Simulation summary

At the MS-B86bl level, the neutral point defect Se_Sn in ordered Sn0.5Ge0.5Se2 (Pc, no. 7) (36-atom cell, chemical potentials of the pure elements) (remark: doubtful: it includes the strain energy of another functional's geometry) shows a ΔEf of 2.45 eV.
At the DFT-PBEsol level, the neutral point defect B_Pd (13-fold site) in CaYPd8B2 (P-31m, no. 162) (36-atom supercell) shows a N(E) within ~0.4 eV of EF of 0.343 states/eV per atom.
At the SevenNet-l3i5 (machine-learned potential) level, the (0001) surface plane of WCuAl (P3112, no. 151) (10.6 Å thick) shows an E_surf of 2.21 J m⁻².
At the DFT-PBEsol level, the point defect In_Sn in Pd7Sn (Fm-3m, no. 225) (1 in every 4 substituted) shows a substitution energy of 0.32 eV.